Simulation summary

TaF5 adsorbed on silicon (100)-(2×1) with one OH and one H on every dimer, the OH groups lined up on the same side of the row, non-dissociative adsorption, θ = 0.85 nm⁻²; ωB97M-V//r2SCAN+rVV10 (remark: not checked against measurements; counts from the monomer, though the vapour can be largely dimers); adsorption energy (negative if bound): -1.57 eV
CO adsorbed on the Si-terminated NbSi2(10-12) surface; rev-vdW-DF2 (remark: this method missed its lab check); adsorption energy (negative if bound): -1.41 eV; formation energy (against CH4(g), H2O(g) and H2(g)): 1.34 eV
SiPh(OMe)3 adsorbed on dried amorphous SiO2, with strained, exposed Si and 1.4 free OH per nm², coverage 0.69 per nm², intact; r2SCAN+rVV10 (remark: this method missed its lab check; one small patch, and a learned potential made the glass; the surface is metastable, as it has a lower form; at best metastable, as a reacted form is lower in r2SCAN+rVV10); adsorption energy (negative if bound): -1.79 eV
(benzene)(1,3-cyclohexadiene)ruthenium adsorbed on bare θ-TaN(0001), ending in Ta, non-dissociative adsorption, θ = 1.12 nm⁻²; vdW-DF2 (remark: the same calculation in r2SCAN+rVV10 missed its lab check; partly dissociated, with a bond stretched by over 18%; the surface is metastable, as it has a lower form); adsorption energy (negative if bound): -2.33 eV
Ta(NtBu)(NEt2)3 adsorbed on bare bixbyite Y2O3(111), non-dissociative adsorption, θ = 0.52 nm⁻²; RPBE-D3//r2SCAN+rVV10 (remark: not checked against measurements); adsorption energy (negative if bound): -2.47 eV
OH/Ta(110), clean surface, non-dissociative adsorption, θ = 0.81 nm⁻²; vdW-DF2 (remark: the same calculation in r2SCAN+rVV10 missed its lab check; at best metastable, as a reacted form is lower in r2SCAN+rVV10); adsorption energy (negative if bound): -4.72 eV
fluorine adatom on a clean ruthenium (10-10) surface, surface concentration 1.09E14 cm-2; r2SCAN+rVV10 (remark: this method missed its lab check); adsorption energy (negative if bound): -4.45 eV; adsorption energy (against half a free F2 molecule): -3.59 eV
H2S adsorbed on Cl-terminated Ge(100)-(2×1) with one Cl per dimer atom, non-dissociative adsorption, θ = 0.78 nm⁻²; r2SCAN+rVV10 (remark: not checked against measurements); adsorption energy (negative if bound): -0.18 eV
atomic fluorine on the bare Cu2O(111) surface, surface concentration 0.81E14 cm-2; rev-vdW-DF2//r2SCAN+rVV10 (remark: not checked against measurements; the gap nearly closes, so it's sensitive to the cell and method; distant slab atoms move, so it may depend on the cell's size; the surface is metastable, as it has a lower form); adsorption energy (negative if bound): -4.06 eV; adsorption energy (against half a free F2 molecule): -2.88 eV
SiMe3(NMe2) adsorbed on fluorinated β-Ga2O3(010), with 2.9 terminal F and 8.7 bridging F per nm², non-dissociative adsorption, θ = 0.73 nm⁻²; HSE06-D3//r2SCAN+rVV10 (remark: not checked against measurements; the surface is metastable, as it has a lower form); adsorption energy (negative if bound): -1.73 eV
AlCl3 adsorbed on bare β-Si3N4(0001), coverage 0.67 per nm², intact; ωB97M-V//r2SCAN+rVV10 (remark: not checked against measurements; counts from the monomer, though the vapour can be largely dimers; the surface is metastable, as it has a lower form; at best metastable, as a reacted form is lower in r2SCAN+rVV10); adsorption energy (negative if bound): -4.28 eV
N(CH3)3 adsorbed on Rh(111) precovered with 11.9 AlF per nm², 1.01 nm² cell; rev-vdW-DF2 (remark: this method missed its lab check on clean surfaces; the search may have missed a lower arrangement of the layer); adsorption energy (negative if bound): -0.38 eV
SiCl4 on hydroxylated α-Al2O3(0001) with 15.3 bridging OH per nm², non-dissociative adsorption, θ = 0.73 nm⁻²; RPA@PBEsol//r2SCAN+rVV10 (remark: not checked against measurements); adsorption energy (negative if bound): -0.30 eV
Ir(MeCp)(chd) adsorbed on Ir(111), chd: 1,3-cyclohexadiene; rev-vdW-DF2 (remark: this method missed its lab check); adsorption energy (negative if bound): -1.18 eV; formation energy (against Ir(s), CH4(g) and H2(g)): 12.40 eV
H2O2 adsorbed on bare MgO(100), coverage 0.71 per nm², intact; rev-vdW-DF2//r2SCAN+rVV10; adsorption energy (negative if bound): -0.89 eV
NH2 adsorption on chlorinated monoclinic HfO2(-111) bearing 2.3 μ1-Cl and 6.9 μ2-Cl per nm², non-dissociative adsorption, θ = 0.76 nm⁻²; r2SCAN+rVV10 (remark: not checked against measurements); adsorption energy (negative if bound): -0.83 eV
ScBr3 adsorbed on Sc/Si-terminated ScSi(010) (axes c < a < b); r2SCAN+rVV10//rev-vdW-DF2 (remark: the same calculation in rev-vdW-DF2 missed its lab check; the program warned about an electronic state); adsorption energy (negative if bound): -4.27 eV; formation energy (against Sc(s), HBr(g) and H2(g)): -8.91 eV
SiMe3Cl adsorbed on TiN(111), with a full layer of O in the places of the next N, and H on one O in three, coverage 1.08 per nm², intact; r2SCAN+rVV10 (remark: not checked against measurements; an idealized termination); adsorption energy (negative if bound): -0.61 eV
AlMe2Cl adsorbed on bare tetragonal SrTiO3(001), TiO2-ended, non-dissociative adsorption, θ = 0.83 nm⁻²; rev-vdW-DF2//r2SCAN+rVV10 (remark: not checked against measurements; partly dissociated, with a bond stretched by over 18%; the real surface's reconstruction is left out; counts from the monomer, though the vapour can be largely dimers; at best metastable, as a reacted form is lower in r2SCAN+rVV10); adsorption energy (negative if bound): -2.36 eV
atomic H adsorbed on AlN(0001), with three F for every four top Al atoms, surface concentration 1.00E14 cm-2; rev-vdW-DF2//r2SCAN+rVV10 (remark: not checked against measurements; the slab has an unscreened polarization field; a bond of the surface opens); adsorption energy (negative if bound): -0.94 eV; adsorption energy (against half a free H2 molecule): 1.49 eV
SiF4(ads) on Mo(321); RPBE//rev-vdW-DF2 (remark: the same calculation in rev-vdW-DF2 missed its lab check); adsorption energy (negative if bound): 0.13 eV; formation energy (against HF(g), SiH4(g) and H2(g)): -4.50 eV
HfCp(NMe2)3 adsorbed on bare NiSi(010), in the setting Pnma, whose b is the shortest axis, non-dissociative adsorption, θ = 0.44 nm⁻²; vdW-DF2 (remark: not checked against measurements; the thin slab distorts; the surface is metastable, as it has a lower form); adsorption energy (negative if bound): -0.78 eV
Al(CH3)2Cl adsorbed on the Al-terminated (001) face of θ-CuAl2 after preadsorption of 6.8 CH3 species per nm², slab cell with a surface area of 1.46 nm²; RPBE//rev-vdW-DF2 (remark: the same calculation in rev-vdW-DF2 missed its lab check on clean surfaces; the surface itself rearranges); adsorption energy (negative if bound): 0.16 eV
atomic Cl adsorbed on hydroxylated monoclinic ZrO2(-111), with 2.3 terminal OH, 2.3 bridging OH and 2.3 H2O per nm², surface concentration 0.75E14 cm-2; HSE06-D3//r2SCAN+rVV10 (remark: not checked against measurements); adsorption energy (negative if bound): -1.30 eV; adsorption energy (against half a free Cl2 molecule): 0.01 eV
Al(CH3)2F adsorbed on CoAl(110) exposing both Al and Co atoms; RPBE//rev-vdW-DF2 (remark: the same calculation in rev-vdW-DF2 missed its lab check; some starts fell apart, so it may be short-lived); adsorption energy (negative if bound): -0.47 eV; formation energy (against Al(s), CH4(g), HF(g) and H2(g)): -0.43 eV
SiHI3 adsorbed on the Si-terminated C54 TiSi2(111) surface; optB88-vdW//rev-vdW-DF2 (remark: the same calculation in rev-vdW-DF2 missed its lab check; some starts fell apart, so it may be short-lived); adsorption energy (negative if bound): -0.75 eV; formation energy (against HI(g), SiH4(g) and H2(g)): -2.82 eV
NiAl(110) slab with Al/Ni termination carrying adsorbed Al(acac)Cl2, acac: acetylacetonate; RPBE//rev-vdW-DF2 (remark: the same calculation in rev-vdW-DF2 missed its lab check); adsorption energy (negative if bound): 0.42 eV; formation energy (against Al(s), CH4(g), H2O(g), HCl(g) and H2(g)): 2.66 eV
atomic Cl adsorbed on fluorinated rutile SnO2(110), with 4.7 terminal F and 4.7 bridging F per nm², coverage 0.78 per nm²; r2SCAN+rVV10 (remark: not checked against measurements; depends on the slab's thickness); adsorption energy (negative if bound): -0.26 eV; adsorption energy (against half a free Cl2 molecule): 1.05 eV
AlH3(N(CH3)3) adsorption on Al-terminated Al3Ta(110); optB88-vdW//rev-vdW-DF2 (remark: the same calculation in rev-vdW-DF2 missed its lab check); adsorption energy (negative if bound): -1.53 eV; formation energy (against Al(s), CH4(g), NH3(g) and H2(g)): 0.86 eV
Ru(EtCp)2 adsorbed on fluorinated wurtzite ZnO(10-10), with 11.9 F per nm², coverage 0.50 per nm², intact; HSE06-D3//r2SCAN+rVV10 (remark: not checked against measurements; the surface is metastable, as it has a lower form; a bond of the surface opens); adsorption energy (negative if bound): -1.48 eV
AlBrCl2 adsorbed on Al3Sc(111) exposing both Al and Sc atoms; optB88-vdW//rev-vdW-DF2 (remark: the same calculation in rev-vdW-DF2 missed its lab check); adsorption energy (negative if bound): -2.00 eV; formation energy (against Al(s), HBr(g), HCl(g) and H2(g)): -5.27 eV
WOCl(ads) on W(110); r2SCAN+rVV10//rev-vdW-DF2 (remark: the same calculation in rev-vdW-DF2 missed its lab check); adsorption energy (negative if bound): -6.76 eV; formation energy (against W(s), HCl(g), H2O(g) and H2(g)): -2.71 eV